- Ba1 C2 (C2/c, No. 15): PBEsol mean atomic volume 22.5 A^3/atom